| crystal | symmetry | functional | remark | direction-averaged hole mass m$_h$ (harmonic mean) [m_e] |
|---|---|---|---|---|
| C$_6$H$_8$N$_2$O$_2$ | P2$_1$/c | OFR2 | - | 2.938 |
| Si$_2$H$_2$Cl$_4$ | P2$_1$/c | r2SCAN+rVV10 | doubtful | 6.070 |
| B$_3$Sb$_2$As | P3m1 | rSCAN | - | 0.206 |
| TaK$_3$SeTe$_3$ | R3m | GGA-PBEsol | - | 0.643 |